First-principles data

formula; system; theory; remark; thermodynamic charge-state transition energy (+2/+1) measured from the valence band top of amorphous Si3N4 [eV]
an O vacancy near the interface of SiO2 on Si3N4; 1.5 Å into the amorphous SiO2 from interface 1, at a site bonded to 2 Si; TASK; "one site in one model; a metastable level in HSE06; the carrier is trapped on other atoms nearby; not converged with the cell's size; the same calculation in HSE06 missed its lab check"; 0.58